Q: What does r²SCAN+rVV10 with HSE06 band edges give for molybdenum-site rhenium in 2H-MoS₂ (P6₃/mmc) (in the growth that favours it most)?
A: The defect formation energy at the valence band maximum (q = +1) is -0.02 eV, the defect formation energy at the valence band maximum (q = 0) is 1.05 eV and the defect formation energy at the valence band maximum (q = -1) is 2.50 eV.